BaPdO3 (space group C2/m) | DFT-PBEsol | volume: 15 Å³ per atom
ZnHgSeTe (space group No. 31) | DFT-r2SCAN (remark: doubtful: the gap is so narrow that the bands may be crossed or inverted) | theoretical band gap: 0.1 eV
BiSc3S6 (space group No. 11), (010)-oriented surface, slab thickness = 7.5 Å | DFT-HSE06 | mean distance to the nearest neighbour: 2.472 Å | distance between the film's outermost nuclei: 6.579 Å | shortest distance between two atoms: 2.384 Å
Zr5Si2As (space group Fmmm), neutral Si interstitial, 32-atom cell | DFT-PBEsol | density of states within about 0.4 eV of the Fermi level: 0.685 states/eV per atom
NaSbS2 (space group No. 12) | LAK | median energy of the optical transitions: 4.340 eV
MgZn3SeTe3 (space group Cm) | DFT-PBEsol | theoretical smallest direct gap: 0.989 eV
ordered Ba0.75Ca0.25S (space group No. 65) | DFT-PBEsol | volume: 30 Å³ per atom
Mo3ZrHf2N6 (space group No. 189), (10-10)-oriented surface, slab thickness = 8.8 Å | DFT-HSE06 | work function: 4.2 eV
Cu2AgAsS4 (space group No. 31) | DFT-HSE06 | density: 4.599 g/cm³ | mean distance to the nearest neighbour: 2.264 Å | lattice constant a: 7.793 Å | lattice constant b: 6.454 Å | lattice constant c: 6.290 Å | mean distance from As to its 4 nearest neighbours: 2.196 Å
Au5Cu4, (001) film, about 7 Å thick, with Zn for the outermost Au | DFT-PBEsol | work function: 4.2 eV
Nb4Ti (space group No. 12), (100)-oriented surface, slab thickness = 20.2 Å | SG4 | density of states within about 0.2 eV of the Fermi level: 1.440 states/eV per atom
VTa8N9 (space group No. 160), short dopant–dopant distance | SevenNet-0 (machine-learned potential) (remark: doubtful: the cell, or its vacuum, may be too small for this result) | interaction energy of the pair (negative for attraction): -0.138 eV
MoMgN2 (space group No. 194), Au substituting for Mg (Au(Mg)), substitution level 1/8 | DFT (LDA) (remark: doubtful) | net spin moment of the cell: 0.388 μB | largest spin moment on one atom: 0.122 μB
YIrBi (space group P-62m), (10-10) surface, 13.1 Å film | DFT-r2SCAN | work function: 3.2 eV
ZnCo3Sc4 (space group No. 123), Cd substituting for Zn (Cd(Zn)), substitution level 1/4 | DFT-r2SCAN | substitution energy: 0.2 eV
GeO, Al substituting for Ge (Al(Ge)) in a sheet, doped with 6.25% aluminum | DFT-HSE06 (remark: doubtful) | electron affinity: 2.9 eV
Eu2PI (space group R-3m) | HISS | magnetic moment: 3.5 μB per atom
NaZnAsO4 (space group I-4) | DFT-r2SCAN (remark: doubtful) | hole mass (harmonic mean over directions): 3.066 m_e
MnRbCs2O4 (space group No. 44), (100)-oriented surface, slab thickness = 9.4 Å | DFT-HSE06 | ionization energy: 4.4 eV
Ta2ZnO6 (space group No. 44), (100)-oriented surface, slab thickness = 8.4 Å | r2SCAN+rVV10 | surface energy: 1.5 J/m²
Al2CaTe4, film, in (100) orientation,, thickness: approx. 12 Å, indexing: ordered cell, substitution: S for outermost Te | DFT-PBEsol | mean distance to the nearest neighbour: 2.585 Å | height between the outermost atoms: 10.29 Å | distance from a replaced site to the nearest atom of the rest of the film: 2.267 Å
Nb2ScSi2 (space group No. 127) | rMS-RPBEl | density of states within about 0.4 eV of the Fermi level: 0.477 states/eV per atom
As2Se3 (space group No. 12) | PBEsol+D3(BJ) (remark: doubtful: it includes the strain energy of another functional's geometry) | formation energy: 0.0 eV per atom; vs experiment: As2Se3 (phase not stated): formation enthalpy = -102.6 kJ/mol
MoCuO4-III (space group No. 2), Re substituting for Cu (Re(Cu)), substitution level 1/4 | DFT-r2SCAN (remark: not the ground state; doubtful: the run may have ended in a false, metastable or unconverged electronic or spin state) | net spin moment of the cell: 3.932 μB | largest spin moment on one atom: 1.439 μB